Compound; Space group; Method; Result
CsBiS2; R-3m; r2SCAN+rVV10; static ε_r 44
AgAlSnSe4; I-4; r2SCAN+rVV10; mean atomic volume 27 Å^3/atom
TlVO2(TeO3); Pna21; r2SCAN, of the electrons alone, at long wavelengths; "refr. index 2.246; refractive index anisotropy (Δn) 0.067"
TlAg2Te2; I4/mmm; r2SCAN; mean atomic volume 28 Å^3/atom
Pb4TeBr6; Imm2; r2SCAN+rVV10; "crystal density 7.07 g/cc; energy relative to the most stable decomposition products 28 meV/atom; atomisation energy per atom 3.09 eV/atom"
Nb2BeGe; P21/m; linear response in r2SCAN; electron-phonon coupling parameter λ_el-ph 0.18
BaAl2S4; Cccm; r2SCAN; ΔE_f -1.7 eV/atom
Cs2KBiCl6; R-3; r2SCAN+rVV10; net magnetic moment μ 0.0 μ_B/atom